Within r2SCAN+rVV10, Sn3Te2Se [C2/c, monoclinic] is found to have a mean Bader atomic volume of tin of 25.1 Å³, a mean Bader atomic volume of tellurium of 36.8 Å³ and a mean Bader atomic volume of selenium of 31.2 Å³.
Within DFT (r2SCAN), Ni6GeAs [P4/mmm, tetragonal] is found to have a number of 4s electrons per arsenic atom in filled states of 1.7, an As 4s-band center vs. EF (occupied states) of -12.86 eV, a number of 4p electrons per arsenic atom in filled states of 3.7 and an As 4p-band center vs. EF (occupied states) of -5.96 eV.
C8H8AgN3O3 [P-1, triclinic] was studied in r2SCAN+rVV10, where its electron m* at 23° relative to [1−11] equals 2.5 mₑ and its electron m* at 19° relative to [1−1−1] equals 5.6 mₑ.
CrSn4Se8 [R-3m, rhombohedral] was studied in r2SCAN+rVV10, where its absolute value of the spin moment μS at the Cr site (SOC included) equals 3.14 μB.
Within DFT (r2SCAN), Ti3Nb3Ir2 [R32] is found to have a L* (CIELAB colour) of 84, a CIELAB a* of -1, a CIE b* of 2 and a CIELAB chroma C* of 2.
MgRh2Ir [Cmmm, orthorhombic] was studied in DFT (r2SCAN), where its small-sphere absorption in water over the 400–700 nm range equals 13 μm²/μm³ and its small-sphere absorption in water over the 700–1350 nm range equals 2.4 μm²/μm³.
Co6Al5Ge [Cmmm] was studied in DFT (r2SCAN), where its partial DOS of Co 3d states at EF per eV and Co atom equals 0.30, its partial DOS of Al 3p states at EF per eV and Al atom equals 0.098, its partial DOS of Ge 4s states at EF per eV and Ge atom equals 0.018 and its partial DOS of Ge 4p states at EF per eV and Ge atom equals 0.11.
La3ZnGa2 [P-3m1, trigonal] was studied in DFT (r2SCAN) (remark: metallic, and in good metals electrons carry most of the heat), where its ratio of bulk to shear moduli (K/G) equals 2.03, its compressional wave velocity equals 3.69 km s⁻¹, its S-wave velocity VS equals 2.01 km s⁻¹, its average elastic wave velocity vm equals 2.24 km s⁻¹, its Debye temperature (ΘD) equals 223 K and its minimum phonon thermal conductivity equals 0.48 W/(m K).
SrIrN [P42/mmc, tetragonal] was studied in DFT (r2SCAN), where its ΔHf equals -0.72 eV per atom.
MnNi9In2 [P4/mmm, tetragonal] was studied in DFT (r2SCAN), where its ρλ product along the least favorable axis equals 13.1 ×10⁻¹⁶ Ω m² and its current spin polarization equals 50 %.
Within DFT (r2SCAN), ZrAgSi [P-6m2, hexagonal] is found to have a mean Bader effective charge QB of Zr of 1.46 e, a mean Bader effective charge QB of Ag of -0.85 e and a mean Bader effective charge QB of Si of -0.61 e.
PdSnSe4 [C2/m, monoclinic] was studied in r2SCAN+rVV10, where its bulk modulus B equals 44 GPa.
TiMn2B2 [I4/mmm, tetragonal] was studied in DFT (r2SCAN), where its net magnetization equals 0.00 μ_B/atom.
RbBiNiBr6 [P312, trigonal] was studied in r2SCAN+U+rVV10, where its E_hull equals 50 meV per atom, its crystal density equals 4.37 g/cm3 and its DFT+SOC formation energy equals -0.960 eV per atom.
Zr4N [Cmce, orthorhombic] was studied in DFT (r2SCAN), where its modulus of elasticity in shear equals 63.6 GPa, its Young's modulus of elasticity equals 162 GPa, its Poisson ratio equals 0.27, its crystal density equals 6.44 g/cm3, its bulk modulus B equals 117 GPa and its AU equals 0.48.
Within r2SCAN+rVV10 shifted to the HSE06 gap, LiSH·H2O [C2/m, monoclinic] is found to have a long-wavelength index of refraction of 1.70, a high-frequency relative permittivity of 2.90, an optical constant n at 589 nm of 1.73, a Δn (long-wavelength limit) of 0.052, a birefringence Δn at 589 nm of 0.056 and a νd of 34.